Simulation summary

crystal, case, theory, remark, result
amorphous In-Zn oxide (In:Zn = 1:1), "Zn atom (bonded to 4 O at 1.95 to 2.01 Å), defect-free, quenched sample 2", r2SCAN with semicore states, such values missed their lab check; a learned potential made the glass, QCC C_Q for Zn-67 35.5 MHz
amorphous InGaZnO4 generated with a cooling rate of 270 K/ps, "Zn atom (bonded to 4 O; 1.67 Å from the defect) at an O vacancy (charge 0; the missing O was bonded to 1 In, 1 Ga and 2 Zn; nearest metals Zn at 1.7 Å, Zn at 1.7 Å, Ga at 1.7 Å, In at 2.4 Å and In at 3.4 Å)", r2SCAN meta-GGA, such values missed their lab check; a learned potential made the glass; includes a lasting rearrangement of the glass, QCC C_Q for Zn-67 -20.9 MHz; quadrupolar asymmetry 0.45
amorphous oxide with a metal composition of In:Ga:Zn = 5:1:6, "Zn atom (bonded to 3 O; to 4 O without the defect; 3.55 Å from the defect) at an O vacancy holding one H (charge +1; as H on metal; the missing O was bonded to 2 In and 2 Zn; nearest metals Zn at 2.0 Å, In at 2.2 Å, Zn at 2.2 Å, In at 2.3 Å and Ga at 3.7 Å)", r2SCAN meta-GGA, such values missed their lab check; a learned potential made the glass, QCC C_Q for Zn-67 50.7 MHz; quadrupolar asymmetry 0.10
amorphous In-Zn oxide (In:Zn = 1:5), "Zn atom (bonded to 4 O at 1.95 to 2.01 Å), defect-free, quenched sample 2", r2SCAN meta-GGA, "such values missed their lab check; a learned potential made the glass; the sign means little, as η is near 1", QCC C_Q for Zn-67 -17.5 MHz; quadrupolar asymmetry 0.90
amorphous Ga-Zn oxide (Ga:Zn = 1:5), "Zn atom (bonded to 3 O; to 4 O without the defect; 2.41 Å from the defect) at an O vacancy holding two H (charge +2; as one H on metal and a hydroxyl; the missing O was bonded to 2 Ga and 1 Zn; nearest metals Ga at 1.4 Å, Zn at 1.9 Å, Ga at 2.3 Å, Zn at 3.6 Å and Zn at 3.6 Å)", r2SCAN meta-GGA, such values missed their lab check; a learned potential made the glass; includes a lasting rearrangement of the glass, QCC C_Q for Zn-67 51.3 MHz; quadrupolar asymmetry 0.52
amorphous oxide with a metal composition of In:Ga:Zn = 1:3:6, "Zn atom (bonded to 4 O; 3.68 Å from the defect) at interstitial H (charge -1; as H on metal; nearest metals Zn at 1.6 Å, Zn at 1.7 Å, Zn at 2.7 Å, Zn at 3.0 Å and Zn at 3.0 Å)", LAK on r2SCAN geometries, such values missed their lab check; a learned potential made the glass; usually not the lowest form at this charge, QCC C_Q for Zn-67 21.5 MHz
amorphous oxide with a metal composition of In:Ga:Zn = 2:2:1, "Zn atom (bonded to 4 O and 1 H; to 5 O without the defect; 1.85 Å from the defect) at interstitial H (charge -1; as H on metal; nearest metals Ga at 1.8 Å, Zn at 1.9 Å, In at 2.0 Å, Ga at 3.3 Å and Zn at 3.7 Å)", r2SCAN meta-GGA, such values missed their lab check; a learned potential made the glass; usually not the lowest form at this charge, QCC C_Q for Zn-67 22.0 MHz; quadrupolar asymmetry 0.66
amorphous In-Ga-Zn oxide (In:Ga:Zn = 2:1:1), "Zn atom (bonded to 4 O; 3.99 Å from the defect) at an O vacancy holding two H (charge +2; as one H on metal and a hydroxyl; the missing O was bonded to 4 In; nearest metals In at 2.0 Å, In at 2.3 Å, In at 2.4 Å, In at 2.7 Å and In at 3.6 Å)", LAK on r2SCAN geometries, such values missed their lab check; a learned potential made the glass, QCC C_Q for Zn-67 18.3 MHz
amorphous InZnO_x (In/Zn = 1/3), "Zn atom (neighbours O at 1.92, 1.95 and 1.99 Å; H at 1.61 Å; nearest metal Zn at 2.50 Å; 1.61 Å from the defect) at an O vacancy holding one H (charge +1; as H on metal; the missing O was bonded to 1 In and 3 Zn; nearest metals Zn at 1.7 Å, In at 2.1 Å, Zn at 2.2 Å, Zn at 2.5 Å and Zn at 3.1 Å)", LAK on r2SCAN geometries, such values missed their lab check; a learned potential made the glass, QCC C_Q for Zn-67 14.5 MHz; quadrupolar asymmetry 0.70
amorphous InZnO_x (In/Zn = 2/1), "Zn atom (neighbours O at 2.05, 2.11, 2.13, 2.13 and 2.15 Å; nearest metal In at 2.92 Å; 2.95 Å from the defect) at interstitial H (charge +1; as a hydroxyl; nearest metals Zn at 2.7 Å, In at 2.7 Å, In at 2.9 Å, Zn at 3.0 Å and In at 3.2 Å)", LAK on r2SCAN geometries, such values missed their lab check; a learned potential made the glass, QCC C_Q for Zn-67 16.4 MHz; quadrupolar asymmetry 0.32
amorphous GaZnO_x (Ga/Zn = 2/1), "Zn atom (bonded to 5 O; 3.19 Å from the defect) at an O vacancy (charge 0; the missing O was bonded to 3 Ga; nearest metals Ga at 1.4 Å, Ga at 1.6 Å, Ga at 2.3 Å, Zn at 3.2 Å and Ga at 3.3 Å)", LAK on r2SCAN geometries, such values missed their lab check; a learned potential made the glass, QCC C_Q for Zn-67 -21.8 MHz
amorphous InZnO_x (In/Zn = 5/1), "Zn atom (bonded to 4 O at 1.89 to 2.08 Å), defect-free, quenched sample 1", r2SCAN meta-GGA, such values missed their lab check; a learned potential made the glass, QCC C_Q for Zn-67 -17.1 MHz; quadrupolar asymmetry 0.52